{"compound": "CuCrO2", "space_group": "R-3m", "method": "r²SCAN+U+rVV10", "D_calc [g/cc]": 5.66, "energy relative to the most stable decomposition products [meV per atom]": -59}
{"compound": "orthorhombic Ti2V10Ga3Sb", "space_group": "Pmmm", "method": "r²SCAN", "D_calc [g/cc]": 6.57, "energy relative to the most stable decomposition products [meV per atom]": 62, "cohesive energy of the solid [eV per atom]": 4.45, "DOS at the Fermi level [per eV per atom]": 0.72}
{"compound": "tetragonal Fe6PdCuAl8", "space_group": "P4/mmm", "method": "r²SCAN", "D_calc [g/cc]": 5.92, "energy relative to the most stable decomposition products [meV per atom]": 25, "DOS at the Fermi level [per eV per atom]": 0.32}
{"compound": "monoclinic Gd3Nb4O3", "space_group": "Cm", "method": "r²SCAN", "D_calc [g/cc]": 8.21, "energy relative to the most stable decomposition products [meV per atom]": 80, "DOS at the Fermi level [per eV per atom]": 0.60}
{"compound": "hexagonal GdFe3Si2", "space_group": "P6/mmm", "method": "r²SCAN", "D_calc [g/cc]": 7.26, "energy relative to the most stable decomposition products [meV per atom]": 46, "cohesive energy of the solid [eV per atom]": 4.97, "DOS at the Fermi level [per eV per atom]": 0.23}
{"compound": "tetragonal SrFe4Si2P2", "space_group": "I4/mmm", "method": "r²SCAN", "D_calc [g/cc]": 5.64, "energy relative to the most stable decomposition products [meV per atom]": 47, "cohesive energy of the solid [eV per atom]": 4.58, "DOS at the Fermi level [per eV per atom]": 0.28}
{"compound": "AuRuO2", "space_group": "Cmc21", "method": "r²SCAN", "D_calc [g/cc]": 11.02, "energy relative to the most stable decomposition products [meV per atom]": 52, "cohesive energy of the solid [eV per atom]": 4.69, "DOS at the Fermi level [per eV per atom]": 0.35}
{"compound": "rhombohedral Hf4Ta5W10", "space_group": "R3m", "method": "r²SCAN", "D_calc [g/cc]": 16.67, "energy relative to the most stable decomposition products [meV per atom]": 42, "cohesive energy of the solid [eV per atom]": 7.72, "DOS at the Fermi level [per eV per atom]": 0.51}
{"compound": "orthorhombic AgFe4F14", "space_group": "Pnnm", "method": "r²SCAN+U", "D_calc [g/cc]": 4.23, "energy relative to the most stable decomposition products [meV per atom]": 49}
{"compound": "cubic LaTaTcO6", "space_group": "F-43m", "method": "r²SCANh", "D_calc [g/cc]": 7.07, "energy relative to the most stable decomposition products [meV per atom]": 122}
{"compound": "trigonal Mg9SiSb2N2", "space_group": "P-3m1", "method": "r²SCAN+rVV10", "D_calc [g/cc]": 3.55, "energy relative to the most stable decomposition products [meV per atom]": 46, "cohesive energy of the solid [eV per atom]": 3.15}
{"compound": "C15 TiCo2", "method": "r²SCAN", "D_calc [g/cc]": 7.36, "energy relative to the most stable decomposition products [meV per atom]": 48, "cohesive energy of the solid [eV per atom]": 4.94, "DOS at the Fermi level [per eV per atom]": 0.72}